Computed values

Compound, System, Functional, Remark, Bader charge on O [e]
interstitial O in a stack of monoclinic HfO2(001) between Ti3AlC(001) electrodes, "4.1 Å inside the electrode from interface 1, 7.5×10¹³ per cm²", LAK, one site in one model, -1.62
O on N's site in a stack of monoclinic HfO2(010) between TiN(001) electrodes with 7.5 more O per nm², "in the interfacial atomic layer of the electrode at interface 1, 5 Ti nearest neighbours, areal density 9.4×10¹³ cm⁻²", HSE06, one site in one model, -1.35
O_C in a stack of (001)-oriented m-HfO2 between (001)-oriented TaC electrodes, "interface 1, 1.1 Å from the electrode's outermost plane, site bonded to 1 Hf and 5 Ta, 7.5×10¹³ /cm²", HSE06, one site in one model; the defect moves or rebonds away from this site; includes another atom's leaving its site, -1.38
O on N's site in a stack of orthorhombic Hf0.5Zr0.5O2 between TiN(111) electrodes with 5.6 more O per nm², "1.1 Å inside the electrode from interface 1, at a site bonded to 6 Ti, 6.3×10¹³ per cm²", LAK, one site in one model, -1.49
interstitial O in a TiN(001)/m-ZrO2(010)/TiN(001) stack, "in the electrode, 4.1 Å from interface 1, 9.2×10¹³ cm⁻²", LAK, one site in one model; the defect moves or rebonds away from this site; only metastable here, -1.46